- β-silicon nitride, interstitial Cr atom (Cr_i), optimal growth conditions for doping, Cr at 0 eV on a chemical-potential scale where the pure element is 0: r2SCAN with HSE06 band edges (remark: a lower state may be missing; an unsure finite-size correction; not checked against measurements) energy of formation for net charge +3 with the electron chemical potential at the VBM -1.56 eV, energy of formation for net charge -4 with the electron chemical potential at the VBM 26.76 eV
- h-BN in P63/mmc, W on B's site, in the growth that favours it most, with chemical potentials relative to the elements of 0 eV for W and -1.75 eV for B: r2SCAN+rVV10 with HSE06 band edges (remark: not converged with the cell's size; an unsure finite-size correction; not checked against measurements) energy of formation for net charge +3 with the electron chemical potential at the VBM 2.28 eV, energy of formation for net charge +2 with the electron chemical potential at the VBM 2.08 eV
- GeSi3 in P-4m2, interstitial Ti, an ordered alloy, in the growth that favours it most, with chemical potentials relative to the elements of -1.66 eV for Ti: r2SCAN with HSE06 band edges (remark: a lower state may be missing; not checked against measurements) energy of formation for net charge +2 with the electron chemical potential at the VBM 2.16 eV, energy of formation for net charge +1 with the electron chemical potential at the VBM 2.29 eV, energy of formation for net charge -1 with the electron chemical potential at the VBM 4.35 eV, energy of formation for net charge -2 with the electron chemical potential at the VBM 5.81 eV, ΔH_f (E_F = E_VBM + E_g/2) 2.75 eV
- rutile (titania), interstitial Na atom (Na_i), optimal growth conditions for doping, Na at -1.44 eV on a chemical-potential scale where the pure element is 0: r2SCAN with HSE06 band edges (remark: a lower state may be missing; not checked against measurements) energy of formation for net charge +1 with the electron chemical potential at the VBM -0.51 eV, ΔH_f (E_F = E_VBM + E_g/2) 1.18 eV
- rhombohedral yttrium oxyfluoride in No. 166, B incorporated on the O sublattice (BO), at the chemical-potential limit giving the lowest formation energy, Δμ(B) = -0.95 eV, Δμ(O) = -6.61 eV (elemental references): r2SCAN with HSE06 band edges (remark: an unsure finite-size correction; not checked against measurements) energy of formation for net charge +4 with the electron chemical potential at the VBM -9.98 eV, energy of formation for net charge -3 with the electron chemical potential at the VBM 20.22 eV
- indium gallium zinc oxide in No. 160, interstitial K atom (K_i), optimal growth conditions for doping, K at -1.24 eV on a chemical-potential scale where the pure element is 0: r2SCAN with HSE06 band edges + a hydrogenic model with r2SCAN's band mass (remark: a lower state may be missing; not checked against measurements) energy of formation for net charge 0 with the electron chemical potential at the VBM 4.52 eV
- alpha-Al2O3 in R-3c, interstitial As, in the growth that favours it most, with chemical potentials relative to the elements of 0 eV for As: r2SCAN with HSE06 band edges (remark: a lower state may be missing; an unsure finite-size correction; not checked against measurements) energy of formation for net charge +4 with the electron chemical potential at the VBM -4.06 eV, energy of formation for net charge +3 with the electron chemical potential at the VBM -2.14 eV, ΔH_f (E_F = E_VBM + E_g/2) 10.03 eV
- α-stannous oxide, interstitial Na atom (Na_i), optimal growth conditions for doping, Na at -1.54 eV on a chemical-potential scale where the pure element is 0: r2SCAN+rVV10 with HSE06 band edges (remark: an unsure finite-size correction; a lower state may be missing; not checked against measurements) energy of formation for net charge +1 with the electron chemical potential at the VBM 2.37 eV, ΔH_f (E_F = E_VBM + E_g/2) 2.50 eV
- zinc-blende GeSi in F-43m, Bi on Si's site, in the growth that favours it most, with chemical potentials relative to the elements of 0 eV for Bi and 0 eV for Si: r2SCAN with HSE06 band edges (remark: not checked against measurements) energy of formation for net charge +1 with the electron chemical potential at the VBM 0.78 eV, energy of formation for net charge -1 with the electron chemical potential at the VBM 2.94 eV, ΔH_f (E_F = E_VBM + E_g/2) 1.32 eV
- rutile stannic oxide, interstitial Mg atom (Mg_i), optimal growth conditions for doping, Mg at -3.18 eV on a chemical-potential scale where the pure element is 0: r2SCAN with HSE06 band edges (remark: a lower state may be missing; not checked against measurements) energy of formation for net charge +2 with the electron chemical potential at the VBM -3.49 eV, ΔH_f (E_F = E_VBM + E_g/2) -0.64 eV
- wurtzite gallium(III) nitride in No. 186, Ag incorporated on the Ga sublattice (AgGa), at the chemical-potential limit giving the lowest formation energy, Δμ(Ag) = 0 eV, Δμ(Ga) = -0.27 eV (elemental references): r2SCAN with HSE06 band edges (remark: not checked against measurements) energy of formation for net charge +1 with the electron chemical potential at the VBM 5.01 eV, energy of formation for net charge 0 with the electron chemical potential at the VBM 5.86 eV, energy of formation for net charge -2 with the electron chemical potential at the VBM 9.38 eV
- FeSi-type ruthenium monosilicide in No. 198, As incorporated on the Si sublattice (AsSi), at the chemical-potential limit giving the lowest formation energy, Δμ(As) = -0.67 eV, Δμ(Si) = -1.32 eV (elemental references): r2SCAN with HSE06 band edges (remark: an unsure finite-size correction; not checked against measurements) energy of formation for net charge +1 with the electron chemical potential at the VBM 0.28 eV, ΔH_f (E_F = E_VBM + E_g/2) 0.65 eV
- monoclinic hafnia, Cr incorporated on the Hf sublattice (CrHf), at the chemical-potential limit giving the lowest formation energy, Δμ(Cr) = -4.49 eV, Δμ(Hf) = -9.21 eV (elemental references): r2SCAN with HSE06 band edges (remark: not checked against measurements) energy of formation for net charge +2 with the electron chemical potential at the VBM -0.36 eV, energy of formation for net charge +1 with the electron chemical potential at the VBM 0.41 eV, energy of formation for net charge 0 with the electron chemical potential at the VBM 1.54 eV, energy of formation for net charge -1 with the electron chemical potential at the VBM 3.33 eV, energy of formation for net charge -2 with the electron chemical potential at the VBM 8.01 eV, ΔH_f (E_F = E_VBM + E_g/2) 0.49 eV
- alpha-gallium(III) oxide, N incorporated on the O sublattice (NO), at the chemical-potential limit giving the lowest formation energy, Δμ(N) = -1.03 eV, Δμ(O) = -3.27 eV (elemental references): r2SCAN with HSE06 band edges (remark: not checked against measurements) energy of formation for net charge +3 with the electron chemical potential at the VBM -1.45 eV, energy of formation for net charge +2 with the electron chemical potential at the VBM 0.00 eV, energy of formation for net charge 0 with the electron chemical potential at the VBM 2.73 eV, energy of formation for net charge -1 with the electron chemical potential at the VBM 5.05 eV, ΔH_f (E_F = E_VBM + E_g/2) 2.73 eV
- ordered Hf0.5Zr0.5O2 in No. 4, N incorporated on the O sublattice (NO), ordered alloy, Wyckoff position 2a, neighbors: 2 Zr + 1 Hf + 1 O, mean distance 2.21 Å, optimal growth conditions for incorporation on this site, element-referenced chemical potentials N: -1.03 eV, O: -4.13 eV: r2SCAN with HSE06 band edges (remark: an unsure finite-size correction; not checked against measurements) energy of formation for net charge +5 with the electron chemical potential at the VBM -3.47 eV
- 2H-tungsten diselenide in No. 194, Mn incorporated on the W sublattice (MnW), at the chemical-potential limit giving the lowest formation energy, Δμ(Mn) = -1.79 eV, Δμ(W) = -1.45 eV (elemental references): r2SCAN+rVV10 with HSE06 band edges (remark: a lower state may be missing; not checked against measurements) energy of formation for net charge +1 with the electron chemical potential at the VBM 1.50 eV